First-principles data

According to r2SCAN+rVV10, Na4P2Se6 in P-1 has a computed E<sub>g</sub>^dir of 2.24 eV.
At the the study of doping limits (r2SCAN, against HSE06's band edges) level, ordered Mg<sub>0.25</sub>Zn<sub>0.75</sub>O in #115 shows an E<sub>F</sub> − E<sub>V</sub> at the p-type doping limit of 0.17 eV and an E<sub>C</sub> − E<sub>F</sub> at the n-type doping limit of -1.60 eV.
At the r²SCAN level, La2 O6 W1 in #15 shows a heat of formation of -3.28 eV atom⁻¹. Measurements on La2 O6 W1 (phase not stated) find a formation enthalpy of -2807 kJ/mol, or -3.233 eV/atom.
At the HSE level, tetragonal barium carbodiimide shows a computed E<sub>g</sub>^dir of 4.03 eV.
According to r²SCAN, Co2IrB in Pnma has a crystal density of 12.91 g cm⁻³, an energy above the lowest-energy combination of other phases of 23 meV atom⁻¹, a crystal binding energy relative to isolated atoms of 5.82 eV atom⁻¹ and an electronic density of states at the Fermi level N(E<sub>F</sub>) of 0.71 per eV per atom.
At the r²SCAN level, a (3-1-24) slab of Ge7 Hf1 Se7 Y13 in #146 shows an adsorption energy of intact H<sub>2</sub> (r²SCAN) of -0.35 eV.
At the r²SCAN level, the (103) surface of TaRe2 in I4/mmm shows a vacuum work function of 4.85 eV.
According to r2SCAN+rVV10, Ba2 Mg2 O2 Ru1 in #139 has a heat of formation of -1.47 eV atom⁻¹.